DFT results

formula & space group & system & functional & remark & electron affinity (EA) [eV] \\
\hline
ordered CdTe0.25Se0.75(210) surface & P-43m & top layer Se (out of TeSe), then Cd, half a plane of Se and Cd, from the bulk band edges & DFT-HSE06 & - & 5.27 \\
Ag2HgGeTe2Se2 & C2 & (110) surface, ending in half a plane of Hg over Te, from the bulk band edges & r2SCAN+rVV10 & - & 4.86 \\
Cu2FeSnSe4 (CFTSe) & I-42m & (110) slab, top layer half a plane of Se, then 2 Cu, from the bulk band edges & DFT-HSE06 & - & 4.75 \\
Ca3SiO & Pnma & (001) surface, ending in 2 Ca over Ca, from the bulk band edges & DFT-HSE06 & The ionisation energy lies outside the usual range, so it may be wrong & 1.19 \\